First-principles data

With LDA + Kubo-Greenwood on PBEsol geometries, we obtain for randomly located carbon interstitial defects (C_i) in NiSi (space group Pnma) (12.0 per 100 lattice sites, begun on the site that a DFT search chose, atoms at rest, averaged over directions) (remark: not checked against measurements; the interstitials may not be on their most stable site; another site could change it twofold or more; a cell changed shape, which a film might not allow; not fully relaxed) a residual resistivity ρ<sub>0</sub> of 187 μΩ-cm and a ρ<sub>res</sub>/c (c = defect concentration) of 16 μΩ cm per % of sites.
Calculations on randomly located boron interstitial defects (B_i) in Ru (space group P6<sub>3</sub>/mmc) (12.0 per 100 lattice sites, atoms at rest, averaged over directions) with PBEsol + Kubo-Greenwood (remark: not checked against measurements) yield a residual resistivity ρ<sub>0</sub> of 39.0 μΩ-cm and a ρ<sub>res</sub>/c (c = defect concentration) of 3.3 μΩ cm per % of sites.
Calculations on W randomly substituted for Ta in TaC (space group Fm-3m) (2.9 per 100 lattice sites, or 6% of the Ta sites, atoms at rest, averaged over directions) with PBEsol + Kubo-Greenwood (remark: not checked against measurements) yield a residual resistivity ρ<sub>0</sub> of 6.5 μΩ-cm and a ρ<sub>res</sub>/c (c = defect concentration) of 2.3 μΩ cm per % of sites.
Calculations on C randomly substituted for Si in CoSi<sub>2</sub> (space group Fm-3m) (12.1 per 100 lattice sites, or 18% of the Si sites, atoms at rest, averaged over directions) with LDA + Kubo-Greenwood on PBEsol geometries (remark: not checked against measurements; the true value may be far higher, owing to localization; the lattice partly rebuilt itself on relaxing; not fully relaxed) yield a residual resistivity ρ<sub>0</sub> of 322 μΩ-cm and a ρ<sub>res</sub>/c (c = defect concentration) of 27 μΩ cm per % of sites.